DFT results

When conduction electrons in beta-GaO(OH) is calculated with r2SCAN + spin-orbit coupling, the highest power factor normalised by the relaxation time at 300 K is 2.3 ×10¹⁰ W/(m K² s), the highest power factor normalised by the relaxation time at 600 K is 6.4 ×10¹⁰ W/(m K² s) and the highest power factor normalised by the relaxation time at 900 K is 12 ×10¹⁰ W/(m K² s).
When Cd1 Mg4 Se5 in #156 is calculated with r2SCAN+rVV10, the mean on-site force constant Φii of Mg is 98 N/m, the mean on-site force constant Φii of Cd is 96 N/m and the mean on-site force constant Φii of Se is 112 N/m.